α-zinc thioaluminate, Zn-on-Al antisite, in the growth limit that most favours this defect / r2SCAN with HSE06 band edges (remark: further charges may be stable) / formation energy with the Fermi level at midgap: 0.73 eV
low-pressure magnesium boron nitride, Mg-site Al, 2b (0 0 0.25), allowed μi giving the lowest defect E_form / r2SCAN with HSE06 band edges / formation energy with the Fermi level at midgap: -0.54 eV
β-zirconium nitride bromide, Br vacancy, in the growth limit that most favours this defect / r2SCAN+rVV10 with HSE06 band edges / formation energy with the Fermi level at midgap: 0.44 eV
Ca3AsN (space group Pnma, #62), As-site Se, in the growth limit that most favours this defect / r2SCAN with HSE06 band edges (remark: further charges may be stable) / formation energy with the Fermi level at midgap: -0.06 eV
Cd2OSe (space group I-42d, #122), Cd-site Co, in the growth limit that most favours this defect / r2SCAN with HSE06 band edges / formation energy with the Fermi level at midgap: 0.28 eV
LuBiO3 (space group Pnma, #62), native Bi interstitial, in the growth limit that most favours this defect / r2SCAN with HSE06 band edges (remark: further charges may be stable) / formation energy with the Fermi level at midgap: 6.21 eV
ZnAlAsS (space group R3m, #160), Zn-site Pm, in the growth limit that most favours this defect / r2SCAN with HSE06 band edges (remark: further charges may be stable) / formation energy with the Fermi level at midgap: 1.71 eV
Cu2CdSnTe2S2 (space group Fmm2, #42), Cd-site In, in the growth limit that most favours this defect / r2SCAN+rVV10 with HSE06 band edges (remark: further charges may be stable) / formation energy with the Fermi level at midgap: 0.33 eV